Computed values

crystal; symmetry; case; expt.; method; remark; result
O6 Sn5; P21/c; F incorporated on the O sublattice (F_O) (site 2 of 3), on 1 of 24 sublattice sites; -; r²SCAN; -; "total spin moment per cell 0.995 μ_B; largest atomic spin magnetic moment 0.067 μ_B"
Hf1 S4 Sr2; Pbam; -; -; r2SCAN+SOC; doubtful: it includes the strain energy of another functional's geometry; formation energy -2.2 eV per atom
Ag2CuSbSe4; I-42m; -; -; r2SCAN+SOC; doubtful: it includes the strain energy of another functional's geometry; formation energy -0.2 eV per atom
N1 Ti2 Zr1; Cmmm; neutral Zr self-interstitial (Zr_i), 36-atom supercell; -; r²SCAN; -; maximum atomic displacement in the host lattice 0.712 Å
CaLaAgSe3; P21/m; neutral Se vacancy (next to 1 Ag), 24-atom cell, from the pure elements; -; r²SCAN; -; defect formation energy 3.5 eV
Co5 Ga2 Mn1; I4/mmm; -; -; HSE06; -; "density of states within about 0.2 eV of the Fermi energy 0.273 states/eV per atom; spin polarisation in the vicinity of the Fermi level -7.87 %; largest atomic spin magnetic moment 3.617 μ_B"
Ge2 La1 Li1(001) surface; Pnma; slab thickness = 21.5 Å; -; r²SCAN; -; density of states within about 0.2 eV of the Fermi energy 0.232 states/eV per atom
C2 Si1 V3; P63/mmc; -; -; mBEEF; -; density of states within about 0.4 eV of the Fermi energy 0.667 states/eV per atom
Bi3 Mo4 N12 Y1; C2; -; -; HSE06; -; "onset energy of strong light absorption (abs. coeff. 10/μm) 2.445 eV; reflectance (589 nm) 31.54 %; optical constant n at 589 nm 3.547; k (589 nm) 0.221; optical constant n at 193 nm 2.275; k (193 nm) 2.016"
Al1 Au2 Pd2(110) surface; I4/mmm; slab thickness = 8.2 Å; -; HSE06; -; density of states within about 0.2 eV of the Fermi energy 0.201 states/eV per atom
HfO2; P42/nmc; (100) surface, 7.1 Å film; HfO2 (phase not stated): electron affinity 2.7 eV; optB88-vdW; -; electron affinity (EA) 2.4 eV
trigonal BaSi2; P-3m1; -; -; rSCAN; -; density of states within about 0.4 eV of the Fermi energy 0.308 states/eV per atom
Mo1 Nb5 Si2; P-4m2; -; -; GGA-PBEsol; -; density of states within about 0.4 eV of the Fermi energy 0.914 states/eV per atom
La5Ag2Sn; I4/mcm; neutral Sn vacancy, 32-atom cell; -; mBEEF; -; density of states within about 0.4 eV of the Fermi energy 1.179 states/eV per atom
L12 VCo3; -; Pt incorporated on the vanadium sublattice (Pt_V), on 1 of 8 sublattice sites; -; rMS-RPBEl; -; density of states within about 0.4 eV of the Fermi energy 0.995 states/eV per atom
Al3 Fe1 Si2 Zr3(10-10) surface; P-62m; slab thickness = 22.8 Å; -; r²SCAN; -; electron work function 3.6 eV
Mg1 Rb1 Sb1(100) surface; P4/nmm; slab thickness = 17.0 Å; -; LDA; -; E_surf 0.5 J m⁻²
Fe2 Hf3 In3; P31m; -; -; r2SCAN+SOC; -; density of states within about 0.4 eV of the Fermi energy 0.705 states/eV per atom
NbIrNi4; F-43m; neutral Ni-on-Ir antisite, 24-atom cell, from the pure elements; -; LDA; doubtful: it includes the strain energy of another functional's geometry; defect formation energy 0.8 eV
Ca1 Ga2 Pt2 Sc1(11-20) surface; P-3m1; slab thickness = 6.6 Å; -; GGA-PBEsol; -; calculated bandgap 0.0 eV
Ba1 Mo1 O6 Sb1; P312; neutral Ba self-interstitial (Ba_i), 27-atom supercell; -; PBEsol+DMFT; -; "maximum long-time d-shell magnetic moment in the paramagnetic phase 1.066 μ_B; largest instantaneous d-electron local moment 1.814 μ_B"
C3 N3 Ti4 V2; P4mm; Cr incorporated on the vanadium sublattice (Cr_V) (next to 4 C and 2 N), on 1 of 8 sublattice sites; -; r²SCAN; doubtful: the cells may differ in a second way, such as a distortion that only some of them made, so their differences needn't come from the stated change; density of states within about 0.4 eV of the Fermi energy 0.388 states/eV per atom
Al1 B4 Mg1; P6/mmm; -; -; GGA-PBEsol; -; average volume per atom 9 A^3/atom
V3 W1(110) surface; Fm-3m; slab thickness = 4.3 Å; -; HISS; -; electron work function 4.7 eV
Mo1 Ta3(010) surface; Immm; slab thickness = 6.9 Å; -; TASK; doubtful; density of states within about 0.2 eV of the Fermi energy 1.060 states/eV per atom
La3 N6 Ti2; -; slab model of the (101) surface, approximately 8 Å thick, indexed in the ordered unit cell, with V on the outermost Ti sites; -; GGA-PBEsol; -; calculated bandgap 0.8 eV
D019 Co3Pt(0001) surface; -; slab thickness = 8.2 Å; -; HSEsol; doubtful: it includes the strain energy of another functional's geometry; E_surf 1.5 J m⁻²
C7 Hf4 Zr3; R3m; -; -; GGA-PBEsol; -; density of states within about 0.4 eV of the Fermi energy 0.155 states/eV per atom
Cu2 O4 Sc1 Y1(11-20) surface; P-3m1; slab thickness = 8.4 Å; -; r²SCAN; -; valence band maximum below the vacuum level 4.0 eV
Ni1 Pt3 Se8; R-3m; Au incorporated on the Pt sublattice (Au_Pt), on 1 of 12 sublattice sites; -; LDA; -; density of states within about 0.4 eV of the Fermi energy 0.337 states/eV per atom
I3 Sc1; R-3; freestanding sheet, number of layers: 2; -; rVV10; -; cleavage energy 0.3 J m⁻²
Ga1 Pt6 Y1; P4/mmm; neutral Pt vacancy (V_Pt) (next to 8 Pt and 4 Y), 32-atom supercell; -; r²SCAN; -; "mean outward relaxation of the nearest neighbours around the defect -0.026 Å; maximum atomic displacement in the host lattice 0.112 Å"